* atomic F on the Si-terminated C49-TiSi2(021) surface, axes a < c < b, the most weakly bound atom of an adsorbed layer of 9.8 F atoms/nm² (8 per cell), with the others left on the surface, most stable site: rev-vdW-DF2 (remark: the real surface would probably be partly covered by its own adatoms) perpendicular height of fluorine measured from the outermost atoms of the clean surface 0.68 Å, shortest F–Si distance 1.71 Å, nearest-neighbor F–F distance between this atom and the rest of the layer 2.38 Å, F Bader charge -0.85 e
* diamond cubic Si (space group Fd-3m), Ir on Si's site, net spin 1 μB at charge 0 and 0 μB at charge -1: r²SCAN (remark: one charge would lose its carrier to a band; such energies were too low in their lab check) E$_{opt}$ (vertical), electron photoionization to the conduction band from charge -1 0.12 eV, vertical photoluminescence energy for hole capture at charge -1 0.65 eV
* reaction Ti(CH3)2Cp2* + H* → Ti(CH3)Cp2* + CH4* on Si-terminated TiSi(210) (axes b < c < a): rev-vdW-DF2 stretched Ti-C bond length in the TS geometry (bond breaking) 2.48 Å, C–H distance in the transition state, forming bond 1.51 Å, imaginary frequency of the transition state (magnitude, rigid slab) 1112 1/cm, net QTAIM charge on the adsorbate in the transition state -0.03 e, ZPE difference between transition state and initial state -0.03 eV
* adsorbed MoO$_3$ on the (321) surface of molybdenum, cell cross-section 1.11 nm^2: rev-vdW-DF2 (remark: not checked against measurements; at best metastable in rev-vdW-DF2; lies above a mixture of thinner and denser layers in rev-vdW-DF2) average adsorption energy per adsorbate at a coverage of 1.8 nm⁻² (negative if bound) -7.32 eV, average adsorption energy per adsorbate at a coverage of 2.7 nm⁻² (negative if bound) -7.44 eV
* Pt(CH2)(CH3)2Cp adsorbed on Pt(111): rev-vdW-DF2 (remark: this method missed its lab check; an adsorbate's ring lies on the surface, and has nearly left its metal; some starts fell apart, so it may be short-lived) formation energy relative to Pt(s), CH$_4$(g) and H$_2$(g) 6.89 eV
* layered hexagonal phase of Al$_{0.75}$Sc$_{0.25}$N containing magnesium at 8.33% and titanium at 8.33% of the cation sites, constrained to stay flat, zero external stress, random alloy modelled by one Al$_{28}$Sc$_{12}$Ti$_4$Mg$_4$N$_{48}$ SQS: r²SCAN (remark: not checked against measurements) ΔE relative to wurtzite 55.0 meV per formula unit
* Ge–Si oxidation by HO$_2$⁻(aq) in SiGe modeled as the Ge(OH)$_3$-SiH$_3$ cluster, stepwise oxidation mechanism, 3 additional explicit waters, etchant concentration 1 mol/L: ωB97M-V/C-PCM//B3LYP-D4 (remark: this method missed its lab check; ωB97M-V's barriers for Ge and SiGe are far above those from measured etch rates) effective activation Gibbs energy at 25 °C (maximum rise above the lowest preceding minimum, reactants and off-path minima included) 83.7 kJ mol⁻¹, decadic logarithm of the Eyring–Polanyi rate per bond in s⁻¹ at 25 °C with etchant at 1 mol dm⁻³ -1.9
* cod adsorbed on Al/Cu-terminated θ-CuAl2(101), cod: 1,5-cyclooctadiene: r2SCAN+rVV10//rev-vdW-DF2 (remark: the same calculation in rev-vdW-DF2 missed its lab check on binding energies) adsorption free energy in the harmonic approximation at 200 °C and 10 Pa 0.53 eV, adsorption free energy in the harmonic approximation at 300 °C and 10 Pa 0.78 eV, adsorption free energy in the harmonic approximation at 400 °C and 10 Pa 1.02 eV
* amorphous GaZnO_x (Ga/Zn = 1/1), Zn atom (bonded to 4 O; 3.48 Å from the defect) at interstitial H (charge +1; as a hydroxyl; nearest metals Ga at 2.4 Å, Zn at 2.7 Å, Ga at 2.8 Å, Zn at 2.8 Å and Ga at 3.4 Å): r²SCAN (remark: such values missed their lab check; a learned potential made the glass) ⁶⁷Zn quadrupole coupling C_Q (eQV_zz/h) -11.4 MHz, asymmetry parameter of the nuclear quadrupole interaction 0.34
* argutite (GeO$_2$), N substitutional on O adjacent to a N substitutional on O (N$_{O}$–N$_{O}$), charge +1, spin 1/2, about C1 symmetry, nucleus: Ge with 5 O at 1.84 to 1.93 Å and 1 N at 1.93 Å, 1.93 Å from the atom with the most spin: HSE06 (remark: this charge is never the stable one; the sign means little, as η is near 1) e²qQ/h of ⁷³Ge -27.8 MHz, nuclear quadrupole coupling asymmetry η 0.97
* SiGe (F-43m) with Tl on 1.56% of the Si sites (3.7×10²⁰ cm⁻³), ordered alloy, periodic array of neutral dopants, at the undoped r2SCAN lattice, no spin-orbit coupling: TASK on r2SCAN geometries (remark: the same calculation in HSE06 missed its lab check) hole optical mass 0.305 mₑ, bare plasma frequency ω$_p$ 1.29 eV
* hexagonal MoP (space group P$\bar{6}$m2), vacancy-assisted Ni migration, substituting for P, as a complex with a vacant P site: r²SCAN (remark: not checked against measurements; an upper bound; activation energies built on it missed their lab check) migration energy in the (001) plane 1.85 eV, upper limit on the migration energy for diffusion in all three dimensions 3.39 eV, highest transition-state energy among the impurity hops, referenced to the ground-state impurity–vacancy complex 0.86 eV
* (101) surface of α-cristobalite SiO$_2$ with a single-silanol density of 4.9 nm⁻², Ta atom (in Cl3H2NTa; bonded to N and 3 Cl, and to 2 O of the surface) of the adsorbed product of the step O-TaCl4* + NH3 → O-TaCl3(NH2)* + HCl (earlier: TaCl5 binds at O-H and loses Cl as HCl), at a coverage of 0.61/nm²: PBEsol ΔSCF on r2SCAN+rVV10 geometries (remark: its lab check passed, but had no case like this; its calibration, in a metal, may not carry over; the product may have lower forms; less sure for a transition metal in a compound) binding energy E$_b$ of the tantalum 4f7/2 level with respect to the vacuum level of the surface without adsorbates (calibrated to one measured line) 32.08 eV
* alpha-Al2O3 (space group R-3c), Zr on Al's site next to Zr on Al's site, charge +1, spin 1/2, about D3 symmetry: r2SCAN on HSE06 geometries net spin magnetization summed over all Al sites 0.02 electrons, net spin magnetization summed over all O sites 0.29 electrons, net spin magnetization summed over all Zr sites 0.70 electrons
* AlN, Li substitutional on Al adjacent to a S substitutional on N (Li$_{Al}$–S$_{N}$), charge 0, spin 1/2, about Cs symmetry, nucleus: Al with 4 N at 1.87 to 1.90 Å, 1.9 Å from the atom with the most spin, mean of 2 alike: HSE06 (remark: the isotropic part lacks core polarization) principal ²⁷Al hyperfine coupling of smallest magnitude -24.8 MHz, intermediate-magnitude principal component of A(²⁷Al) -27.9 MHz, aluminum-27 A-tensor principal value with the largest magnitude -28.9 MHz
* amorphous In-Ga-Zn-O (In:Ga:Zn = 3:2:1), O atom (bonded to 1 In, 1 Ga and 1 Zn at 1.87 to 2.09 Å), undefected host, quenched structure no. 6: LAK on r2SCAN geometries (remark: such values missed their lab check; a learned potential made the glass) nuclear quadrupole coupling constant C_Q of ¹⁷O 5.86 MHz
* a 3-atom Sn cluster on bare CoSi2(111), ending in a Si-Co-Si trilayer, unreacted with the surface: r2SCAN+rVV10 (remark: this method missed its lab check) E(heaped or upright) − E(flat-lying) 1.60 eV
* zircon (O$_4$SiZr), N substitutional on O adjacent to a N substitutional on O (N$_{O}$–N$_{O}$), charge -1, spin 1/2, about C1 symmetry, nucleus: Zr with 7 O at 2.12 to 2.35 Å and 1 N at 2.19 Å, 4.77 Å from the atom with the most spin: HSE06 (remark: this charge is never the stable one; the isotropic part is numerically unsure by about 3 MHz; the isotropic part lacks core polarization) isotropic component of the ⁹¹Zr hyperfine tensor -10.8 MHz
* reaction Co(tmeda)Cl2* → Co(CH3N(CH2)CH2CH2N(CH3)CH3)Cl2* + H* on Co/Si-terminated CoSi(100) precovered with 2.6 N(CH3)2 per nm², 1.56 nm² cell, tmeda: tetramethylethylenediamine: RPBE//rev-vdW-DF2 (remark: the barrier may be far too high, as the path may not begin at the reactant's lowest pose; the clean surface was searched harder than the layer; it binds differently on the clean surface) ΔE$_a$,app (covered − clean), with gas-phase reference states 2.98 eV
* the reaction SiClN(C(CH3)(NCH3))(CH3)* → SiN(C(CH3)(NCH3))(CH3)* + Cl* on Sc/Si-terminated ScSi(010) (axes c < a < b): RPBE//rev-vdW-DF2 (remark: no saddle was found on the path) activation energy along the proposed path, from the adsorbed reactant 0.00 eV
* Hf$_{0.5}$Zr$_{0.5}$O$_2$ in the polar orthorhombic Pca2_1 structure with Al replacing 3.12% and Sc replacing 3.12% of the cations, charge-balanced by vacancies on 1.56% of the O sites, no applied stress, one quasirandom Hf$_{15}$Zr$_{15}$AlScO$_{63}$ supercell, single-domain homogeneous reversal by way of the T phase (P4_2/nmc): r²SCAN (remark: not checked against measurements) polarization reversal barrier 47.6 meV per formula unit, E$_{reversed}$ − E$_{initial}$ (dopants fixed in place) 17.5 meV per formula unit, c-axis spontaneous polarization, half the polarization change on switching 46.0 μC cm⁻²
* nitrogen interstitial in the subsurface region of Ru(10$\bar{1}$1), weakest-bound of 3 N_ads per cell (4.5 nm⁻²) taken to its lowest-energy N_sub site ≤ 2.15 Å deep, the rest remaining N_ads: RPBE on rescaled rev-vdW-DF2 geometries (remark: the same calculation in rev-vdW-DF2 missed its lab check on pure metals) E$_{rel}$ with respect to N_ads 1.85 eV
* orthorhombic Ni$_2$Si (space group Pnma), Si lattice sites left vacant at random, 36% of Si sites or 12.0 defects per 100 total sites, initial magnetic moments parallel: PBEsol (remark: the lattice partly rebuilt itself on relaxing; not fully relaxed) root-mean-square displacement of atoms from their ideal lattice positions 0.38 Å, greatest principal strain in any simulation cell with respect to the perfect crystal of equal volume, uncertain by ≤2 points 2.9 %
* 6-atom Bi cluster on hydroxylated monoclinic HfO$_2$($\bar{1}$11), with 2.3 terminal OH and 2.3 bridging OH per nm², no reaction with the surface: r2SCAN+rVV10 (remark: this method missed its lab check) E(heaped or upright) − E(flat-lying) -1.48 eV
* ZrO$_2$($\bar{1}$11) (monoclinic, fluorinated surface, 18.0 F/nm²), reaction Zr* + 4 F* + 4 HNMe2(g) → Zr vacancy + Zr(NMe2)4(g) + 4 HF(g) at a top Zr atom (originally bonded to 6 F; already out on the surface, 6.4 Å from its lattice site), surface: rebuilt, cell area: 1.33 nm²: HSE06-D3(BJ)//r2SCAN+rVV10 (remark: r2SCAN+rVV10 missed its lab check on which materials etch; the surface has many rebuilt forms, and lower ones may exist; the surface is metastable, as it has a lower form) ΔE$_{rxn}$ per atom removed (overall reaction) 7.09 eV
* amorphous InGaO_x (In/Ga = 1/1), O atom (neighbours Ga at 1.82 Å (which has 4 O), Ga at 1.86 Å (5 O), In at 2.09 Å (5 O)), undefected host, quenched structure no. 6: r²SCAN (remark: not checked against measurements; a learned potential made the glass) initial-state chemical shift of the O 1s binding energy from its mean in the defect-free film 0.23 eV
* 4H-CSi (space group P6$_3$mc), S substitutional on C adjacent to a vanadium substitutional on Si, 4H polytype, charge +1, spin 1, on the quasi-cubic site of C and the quasi-cubic site of Si, about C3v symmetry, nucleus: Si with 4 C at 1.85 to 1.93 Å, 2.71 Å from the atom with the most spin, mean of 3 alike: r2SCAN on HSE06 geometries (remark: the isotropic part lacks core polarization) isotropic ²⁹Si hyperfine parameter A$_{iso}$ -18.6 MHz, anisotropic HF interaction constant b for ²⁹Si (defined by A∥ = a + 2b) -0.86 MHz
* F adatom on Rh(100): transition-state theory on PBEsol with r2SCAN+rVV10's prefactor (remark: the same calculation in r2SCAN+rVV10 missed its lab check on barriers) per-path rate constant for hopping in the lowest-barrier direction at 25 °C 3.8e+09 s⁻¹, per-path rate constant for hopping in the lowest-barrier direction at 100 °C 1.7e+10 s⁻¹, per-path rate constant for hopping in the lowest-barrier direction at 250 °C 9.6e+10 s⁻¹, per-path rate constant for hopping in the lowest-barrier direction at 400 °C 2.5e+11 s⁻¹
* gaseous PhCN, name: benzonitrile: binary-encounter-Bethe (BEB) theory on G0W0 levels//ωB97X-D3(BJ) (remark: not checked against measurements) total EI cross section (70 eV) 16.2 Å², total EI cross section (100 eV) 15.8 Å², total EI cross section (200 eV) 12.7 Å², total EI cross section (500 eV) 7.48 Å², total EI cross section (1000 eV) 4.55 Å²
* an extra Mg atom in amorphous Na2Si2O5, charge 0, mean over cells' lowest sites: PBEsol on r2SCAN geometries (remark: not checked against measurements; a learned potential made the glass) heat of solution relative to bulk Mg -0.04 eV, E$_{sol}$ (ref. free Mg atom) -1.76 eV
* amorphous GaZnO_x (Ga/Zn = 2/1), O atom (bonded to 2 Ga and 1 Zn; 3.52 Å from the defect) at interstitial H (charge -1; as a hydroxyl; nearest metals Zn at 2.3 Å, Ga at 2.5 Å, Ga at 3.1 Å, Zn at 3.4 Å and Ga at 3.4 Å): r²SCAN (remark: such values missed their lab check; a learned potential made the glass; metals trap two of the electrons) nuclear quadrupole coupling constant C_Q of ¹⁷O 5.43 MHz, asymmetry parameter of the nuclear quadrupole interaction 0.19
* amorphous Si$_3$N$_4$ slab terminated by NH$_2$ (4.3 nm⁻²) and NH (4.3 nm⁻²), C atom (in C11H20O2; bonded to O and 2 C, and to N of the surface) of reacted 2,2,6,6-tetramethyl-3,5-heptanedione (enol) (inserted into a surface Si-N bond), at a coverage of 0.43/nm²: r2SCAN ΔSCF on r2SCAN+rVV10 geometries (remark: not checked against measurements; one small patch, and a learned potential made the glass; the surface is metastable, as it has a lower form; other products may be lower) core-level C 1s binding-energy shift (relative to C bonded to O and 2 C in gaseous Hthd, 1.25, 1.43 and 1.53 Å from its heavy neighbours) -1.13 eV, initial-state part of the C 1s shift (relative to C bonded to O and 2 C in gaseous Hthd, 1.25, 1.43 and 1.53 Å from its heavy neighbours) -0.08 eV, final-state (screening) part of the C 1s shift (relative to C bonded to O and 2 C in gaseous Hthd, 1.25, 1.43 and 1.53 Å from its heavy neighbours) -1.05 eV